Computed values

AgTi2Zr3 in P4/mmm, #123 | PBEsol | density of states within about 0.2 eV of the Fermi energy 1.187 states/eV per atom
CrIr3 (111) surface in Pm-3m, #221, film 8.7 angstroms in thickness | PBEsol | density of states within about 0.2 eV of the Fermi energy 1.097 states/eV per atom | DOS spin polarization near EF 15.88 % | maximum spin magnetic moment on a single atom 1.698 Bohr magnetons